First-principles data

DFT-r2SCAN run on Co substituting for Al at the Σ5 (310)[001] symmetric tilt grain boundary in θ-CuAl2, boundary loaded with 2.2 solute atoms per nm² (remark: may include another fault beside the boundary) finished: shortest Co-Al distance = 2.27 Å, shortest Co-Cu distance = 2.56 Å, expansion normal to the boundary, relative to the clean one = -0.24 Å